| formula | space group | method | result |
|---|---|---|---|
| Ca2ZnF6 | P21/c | r²SCAN shifted to the HSE06 gap | onset of direct absorption at 1 per μm 9.12 eV; computed onset above band gap 1.16 eV; onset of direct absorption at 10 per μm 9.57 eV; direct absorption at 589 nm 0.00 per μm; efficiency of an ideal solar cell 0.5 μm thick by direct absorption 0.0 % |
| RbNa2MnH6 | P21/c | DFT-r2SCAN | nearest neighbours (Mn–H) 1.65 Å; nearest neighbours (Na–H) 2.18 Å; nearest neighbours (Rb–H) 2.86 Å |
| Au$_4$GeSi$_3$Sr$_2$ | P-4m2, tetragonal | DFT-r2SCAN | colour CIELAB (L*) 77; colour CIELAB (a*) 2; colour CIELAB (b*) 7; colour CIELAB (C*) 7 |
| C$_{10}$H$_{15}$NO$_2$ | P-1, triclinic | r²SCAN+SOC | valence spin splitting 0.00 meV; valence spin splitting coefficient α 0.00 eV Å; conduction spin splitting 0.00 meV; conduction spin splitting coefficient α 0.00 eV Å |
| Cd$_3$O$_2$S | Cc, monoclinic | DFT-r2SCAN | distance to the next valence band 0.03 eV |
| Mg3Ag5 | Cmmm | DFT-r2SCAN | mean Bader charge (Mg) 1.56 e; mean Bader charge (Ag) -0.93 e |
| Ag$_3$CaO$_{13}$P$_3$ | P2$_1$/m, monoclinic | DFT-r2SCAN | elastic constant (C44) 23.9 GPa; elastic constant (C55) 16.8 GPa; elastic constant (C66) 19.8 GPa; elastic constant (C15) 6.9 GPa; elastic constant (C25) -5.9 GPa; elastic constant (C35) 0.7 GPa |
| SrCr$_5$Se$_8$ (strontium chromium selenide) | Cm, monoclinic | DFT-r2SCAN | plasma frequency 0.84 eV; rms Fermi velocity 1.39 ×10⁵ m/s; resistivity times mean free path 113 ×10⁻¹⁶ Ω m²; lowest plasma frequency 0.54 eV; highest plasma frequency 1.22 eV; resistivity times mean free path along best axis 61.7 ×10⁻¹⁶ Ω m² |
| CaPdZn2Ga | Imm2 | DFT-r2SCAN | interband ε2 (0.5 eV) 65; interband ε2 (0.75 eV) 50; interband ε2 (1 eV) 30; interband ε2 (1.25 eV) 27; interband ε2 (1.5 eV) 20; interband ε2 (2 eV) 12 |
| K$_2$Tl$_{12}$O$_7$ (potassium thallium oxide) | P-3, trigonal | r²SCAN+rVV10 | mean Bader charge (K) 0.81 e; mean Bader charge (Tl) 0.57 e; mean Bader charge (O) -1.20 e |
| C16H12N2O | P-1 | DFT-HSE06 | computed band gap 3.73 eV |
| C$_7$H$_{13}$NO$_8$ | P2$_1$, monoclinic | r²SCAN+SOC | r2SCAN gap with the coupling 4.86 eV |